crystal	space group	case	method	magnetic moment per atom [μB/atom]	lab value
CrSiTe3	-	sheet, +1% biaxial strain in its plane	DFT-HSE06	0.6	-
MnPtSb	P-43m	-	DFT (LDA)	1.3	MnPtSb (C1b, F-43m): saturation moment per atom 1.38 μB
NiN₆H₁₂O₄	No. 12	ε = +3.6% along [010], all other strain components zero	rev-vdW-DF2	0.1	-
YFeNi4Se8	F-43m	-	DFT-PBEsol	0.0	-
lithium vanadium fluoride (LiVF₄)	No. 109	-	revPBE	0.3	-
beta-Li₃VO₄	-	-	PBE+U	0.0	-
lanthanum iron selenide (LaFeSe₃)	No. 221	-	HSE03	0.9	-
W₂CoAl₅ intermetallic	No. 123	under uniaxial strain of +1.5% in the [100] direction	PW91	0.2	-